Calculated properties

At the r2SCAN level, Ga$_{2}$IrBa(11-20) surface in R-3m (12.8 Å slab) shows a surface formation energy of 0.96 J/m2.